crystal & symmetry & system & theory & remark & result \\
\hline
amorphous organosilicate dielectric (SiCOH) containing one -CH3 group per silicon atom (simulated as Si$_{22}$C$_{22}$O$_{33}$H$_{66}$) & - & reaction Si-O + HCl → Si-Cl + H-O of one molecule with one Si-O bond, at one 1.61 Å bond picked as typical, with the attacked Si bonded to 3 O and 1 C, and the leaving O to 2 Si at an angle of 149° to the bond, at the transition state & r²SCAN+rVV10 & the glass is a bond-switching model & internuclear distance r between the attacked silicon and the leaving oxygen 1.97 Å; separation between the Si under attack and the incoming molecule's Cl 2.25 Å; distance between the Cl of the molecule and the transferred H 2.13 Å; O···H distance (leaving atom to transferred atom) 0.98 Å \\
hydroxylated monoclinic HfO2(-111), with 2.3 terminal OH and 2.3 bridging OH per nm² & - & C atom (bonded to H and 2 C) of intact adsorbed hexafluoroacetylacetone (enol), coverage 0.76 per nm² & r²SCAN on r²SCAN+rVV10 geometries & at best metastable, as a reacted form is lower; a bond of the surface opens & C Bader charge (ground state) 0.06 e; C Bader charge (core-hole state, incl. hole charge) -1.21 e; adsorbate Bader electron gain in the core-hole state (overstates charge transfer) 0.21 \\
α-cristobalite SiO$_2$(101) at a coverage of 4.9 NH$_2$ nm⁻² & - & band of the antisymmetric C-H stretch of CH3 bonded to Si (6 modes per cell) at the reacting site after the step N-H* + SiMe3(NMe2) → N-SiMe3* + HNMe2, 1.6 nm² cell & rev-vdW-DF2 & such values missed their lab check in r2SCAN+rVV10; one of several forms of this termination; the product may have lower forms & harmonic vibrational frequency (intensity-weighted average) 3008 cm⁻¹ \\
Si(100)-(2×1), with one OH and one H on each dimer, and every OH on the same side of the row & - & etch step (*Si)2(*SiH)Si(OH) + H2O(g) → (*Si)2Si(OH)2 + *SiH2 (H2O breaking the Si-Si dimer bond), 1.18 nm² cell & RPBE//r²SCAN+rVV10 & not checked against measurements & energy of adsorption before the reaction step (negative if bound) -0.31 eV; energy of reaction, separated reactants to product -0.29 eV \\
gas-phase reaction Al(C2H5)2I → AlH(C2H5)I + C2H4 & - & - & PBE0-D3(BJ) & the same calculation in ωB97M-V missed its lab check & ΔH_298K of reaction 140.2 kJ/mol; ΔS at 298 K and 1 bar 152 J/(mol K) \\
polar orthorhombic (Pca21) Hf0.5Zr0.5O2 with La on 6.25% of the cation sites, compensating vacancies on 1.56% of the O sites and uncompensated vacancies on 1.56% of the O sites & - & stress-free, one quasi-random Hf15Zr15La2O62 cell, single domain, axis 1 the long one and 3 along the polarization as counted from fluorite & r2SCAN & not checked against measurements & e33 -1.49 C/m2; e31 -1.82 C/m2; e32 -1.76 C/m2; e15 -0.34 C/m2; e24 0.58 C/m2 \\
bare (001) surface of the monoclinic polymorph of WO$_3$ & - & ordered monolayer of the carboxylic acid C7H6O2 (R-COOH → RCOO* + H*, R = phenyl, H* on a surface anion), 1.84 molecules per nm², 1 per cell & optB88-vdW on rev-vdW-DF2 geometries & this kind of calculation missed its lab check; such changes were mostly too negative; protons moved, so the layer isn't quite the equation's product & change in work function after coating, taken as the vacuum-level step with band bending neglected -1.78 eV \\
Sc in place of Ga at the 180° domain wall on (21-30) in wurtzite GaN & - & an IDB* with a kink every 2½ cells, whose step moves those kinks, charge 0, one defect per 87 Å² of wall & r²SCAN+rVV10 & not checked against measurements & energy barrier for the domain wall to step through the defect in the easier direction 0.934 eV; energy barrier for the domain wall to step through the defect in the harder direction 0.939 eV; highest overall energy barrier for domain-wall motion past the defect in the easier direction 1.266 eV; overall DW propagation barrier across the defect site (harder direction) 1.298 eV; ΔE‡ for motion of the undefected domain wall, same area of wall 1.138 eV \\
isolated slab with 8 metal-atom layers built from bulk P42/nmc Hf$_{0.5}$Zr$_{0.5}$O$_2$ in the (112) orientation & - & indexed on a 3.6 × 3.6 × 5.2 Å cell, Hf and Zr in alternate planes, at +1.5% biaxial strain, bare & HSE06 on r²SCAN+rVV10 geometries & not checked against measurements; it may have no barrier to the lower form; only metastable & surface formation energy (mean of both faces, relative to the equally strained crystal) 1.58 J/m2; E − E$_{bulk}$(monoclinic P21/c, unstrained) 602.6 meV per cation; absolute vacuum-level difference between the two surfaces 0.00 eV \\
polar orthorhombic (Pca21) Hf0.5Zr0.5O2 with Ga on 6.25% of the cation sites and compensating vacancies on 1.56% of the O sites & - & (001) film at +2% biaxial strain, one quasi-random Hf15Zr15Ga2O63 cell & r²SCAN+rVV10 & - & mass density ρ 7.855 g/cc; effective polar optical phonon frequency 273 cm⁻¹ \\
Σ75 (7-51)[11-2] symmetric tilt grain boundary in fluorite CoSi2 & - & - & r2SCAN & not checked against measurements; a lower structure may exist & specific grain boundary energy 1.218 J/m2; interface excess volume per area 0.13 Å \\
Li-Ir-In compound LiIrIn$_2$ & Fm$\bar{3}$m & - & r2SCAN & not checked against measurements & electron-phonon mass enhancement parameter λ 0.405; λ$_{tr}$ 0.390; logarithmic average phonon frequency ω$_{log}$ 10.1 meV \\
H-terminated Si$_{0.5}$Ge$_{0.5}$(100)-(2×1) (one H per dimer atom) & - & reaction Si-H* + BCl3 → Si-Cl* + BHCl2, 1.22 nm² cell & optB88-vdW//r²SCAN+rVV10 & r2SCAN+rVV10 missed its lab check on barriers; one random arrangement of the alloy & barrier height measured from the adsorbed state 0.55 eV; transition-state energy relative to the separated reactants 0.17 eV \\
Ga$_2$O$_3$ (amorphous) & - & O atom (bonded to 3 Ga; 2.58 Å from the defect) at interstitial H (charge -1; as H on metal; nearest metals Ga at 1.6 Å, Ga at 2.1 Å, Ga at 2.8 Å, Ga at 2.8 Å and Ga at 3.5 Å) & r2SCAN & such values missed their lab check; a learned potential made the glass; usually not the lowest form at this charge & ¹⁷O quadrupole coupling C_Q (eQV_zz/h) 5.00 MHz; EFG asymmetry parameter η 0.18 \\
reaction Cu(P(CH3)3)Cp(g) → Cu(s) + P(CH3)3(g) + 5/2 C2H2(g) & - & - & optB88-vdW//rev-vdW-DF2 & this method missed its lab check, putting depositions too far uphill & electronic reaction energy ΔE$_r$ 4.72 eV; Δ$_r$G at 200 °C, p$_i$ = 1 bar for every gas 2.60 eV; Δ$_r$G at 300 °C, p$_i$ = 1 bar for every gas 2.21 eV; Δ$_r$G at 400 °C, p$_i$ = 1 bar for every gas 1.82 eV \\
CF adsorbed on Ir(111)-(2×2)-O with 0.25 ML O in fcc hollows & - & coverage 0.98 per nm², intact & r²SCAN+rVV10 & at best metastable, as a reacted form is lower in r2SCAN+rVV10; a bond of the surface opens & d$_{min}$(C_ads-Ir_surf) 1.96 Å; d$_{min}$(C_ads-O_surf) 1.25 Å; largest-magnitude change in C-F bond length on adsorption (signed) 0.047 Å \\
Ti & P6$_3$/mmc & aluminum atoms randomly occupying titanium lattice sites, 3.1 per 100 lattice sites & PBEsol & - & ρ$_{calc}$ 4.70 g/cc; volume change relative to the perfect crystal with the same number of lattice sites (uncertainty at least 0.5 percentage points) -0.4 % \\
clean NiAl(110) with adsorbed NH & - & coverage 1.08 per nm², intact & r²SCAN+rVV10 & - & d$_{min}$(N_ads-Ni_surf) 1.96 Å; d$_{min}$(N_ads-Al_surf) 1.88 Å; largest-magnitude change in N-H bond length on adsorption (signed) -0.026 Å \\
SiF/NiSi(010) adlayer (Ni/Si-terminated substrate, axes b < a < c) & - & 1.16 nm² cell & rev-vdW-DF2 & the surface itself rearranges; at best metastable in rev-vdW-DF2; a forced packing, past saturation & electron work function at a surface coverage of 13.9 nm⁻² 6.78 eV; average Bader charge per adsorbate at a coverage of 13.9 nm⁻² 0.13 e \\
pristine Ru(0001) & - & reaction HBpin → C6H12BO2* + H* (by C-H scission; HBpin = pinacolborane), 1.01 nm² cell & r²SCAN+rVV10 & not checked against measurements; other bonds change too & ΔE$_r$ for forming the adsorbed products from the non-interacting reactants, with the surface annealed -2.48 eV \\
InAs (F-43m) at 6.25% Zn occupancy of the In site (1.1×10²¹ Zn atoms per cm³) & - & periodic array of neutral dopants, at the undoped r2SCAN+rVV10 lattice, no spin-orbit coupling & r2SCAN & the same calculation in HSE06 missed its lab check & Burstein–Moss shift of the undoped host at the same hole concentration in the rigid-band approximation 0.555 eV; rigid-band optical mass of the undoped host at the same hole density 0.499 m0; unscreened plasma energy of the undoped host in the rigid-band approximation at the same hole concentration 1.75 eV \\
gaseous C2F4 & - & name: tetrafluoroethylene & ωB97M-V//ωB97X-D3(BJ) & - & E(cation//cation) − E(cation//neutral) -0.60 eV \\
amorphous multicomponent oxide with In, Ga and Zn cations in a mole ratio of 5:1:3 & - & O atom (bonded to 2 In and 2 Zn; 3.77 Å from the defect) at an O vacancy holding one H (charge +1; as H on metal; the missing O was bonded to 1 Ga and 2 Zn; nearest metals Ga at 1.9 Å, Zn at 2.0 Å, Zn at 2.3 Å, In at 3.0 Å and Ga at 3.4 Å) & LAK on r²SCAN geometries & such values missed their lab check; a learned potential made the glass & ¹⁷O quadrupole coupling C_Q (eQV_zz/h) -3.21 MHz \\
Nb & Im$\bar{3}$m & suspended (111)-oriented film, 0.67 nm in thickness,, 7 atomic layers & PBEsol + non-self-consistent spin-orbit coupling on rescaled r²SCAN geometries & functionals differ widely on its moments & N(E$_F$) 1.07 states/(eV atom) \\